Cd2SSe [#122], (110) facet, t_film = 8.4 Å / DFT (PBEsol) / surface energy σ 0.37 J m-2
Nb2NiGe2 [C2/m], (100) surface, 17.1 Å film / PET-OMat-S (machine-learned potential) / surface energy σ 1.63 J m-2
Cs5HBr4 [#139], (110) facet, t_film = 10.7 Å / HSE06 hybrid DFT / surface energy σ 0.07 J m-2
SrTaIr2Al [I-4m2], (100) surface, 6.3 Å film / DFT (PBEsol) / surface energy σ 1.66 J m-2
TlCoBiCl6 [#149], (11-20) facet, t_film = 6.7 Å / DFT (PBEsol) / surface energy σ 0.05 J m-2
Y3Co2Sn3 [#12], (010) facet, t_film = 10.8 Å / HSE06 hybrid DFT (remark: doubtful: it includes the strain energy of another functional's geometry) / surface energy σ 1.59 J m-2
Ba3FeSb2O6 [#164], (10-10) facet, t_film = 5.0 Å / DFT (PBEsol) (remark: not the ground state) / surface energy σ 0.67 J m-2
Sc6BiSe3 [P21/m], (010) surface, 7.7 Å film / BEEF-vdW (remark: doubtful: it includes the strain energy of another functional's geometry) / surface energy σ 0.88 J m-2
V3PtN [#12], (110) facet, t_film = 10.6 Å / BEEF-vdW (remark: doubtful: it includes the strain energy of another functional's geometry) / surface energy σ 2.57 J m-2
WV2IrO8 [#44], (010) facet, t_film = 9.9 Å / vdW-DF-C09 (remark: doubtful: it includes the strain energy of another functional's geometry) / surface energy σ 1.22 J m-2
Cd5SSe3Te [#160], (11-20) facet, t_film = 8.6 Å / HSE06 hybrid DFT / surface energy σ 0.27 J m-2
Ag2InGaTe4 [#121], (100) facet, t_film = 6.3 Å / r2SCAN meta-GGA / surface energy σ 0.44 J m-2
TiV4Pt5 [#123], (110) facet, t_film = 7.6 Å / HSE06 hybrid DFT (remark: doubtful: it includes the strain energy of another functional's geometry) / surface energy σ 2.78 J m-2
NaLi2Sb [Fm-3m], (110) surface, 12.0 Å film / HISS+SOC (remark: doubtful: it includes the strain energy of another functional's geometry) / surface energy σ 0.52 J m-2
Ba4PtAg2 [#12], (110) facet, t_film = 13.5 Å / r2SCAN meta-GGA / surface energy σ 0.54 J m-2
MgZnO2 [#129], (100) facet, t_film = 6.0 Å / r2SCAN+rVV10 / surface energy σ 2.22 J m-2